Computed values

r²SCAN predicts that D023 MgAg3 in I4/mmm has an energy of formation of -0.13 eV/atom.

r2SCAN, static, by perturbation theory predicts that SnLiF3 in R3m has a powder's static d of 1.64 pm/V and a static d for like polarisations in the best direction of 2.40 pm/V.